Calculated properties

Formula	Space group	System	Theory	Result
gray As	R-3m	-3% uniaxial strain along [11-20], other dimensions held	rVV10	electronic DOS in a window of about ±0.2 eV centered on the Fermi energy 0.124 states/eV per atom; strain energy 8.419 meV per atom; uniaxial normal stress (compression negative) -3.839 GPa
trigonal MoSeTe₃Ti	No. 156	-	r2SCAN+rVV10	lowest zone-center optical phonon frequency (negative if imaginary) 21.47 cm⁻¹
trigonal beryllium cadmium telluride Be₅CdTe₆	No. 157	-	DFT (PBEsol)	lowest zone-center optical phonon frequency (negative if imaginary) 53.52 cm⁻¹; average high-frequency dielectric constant 7.785; static refractive index n(0) averaged over directions 2.790; extraordinary minus ordinary refractive index 0.023
Al6P2AsSb3	P3m1	-	HSE06 hybrid DFT	electron band mass 0.37 m_e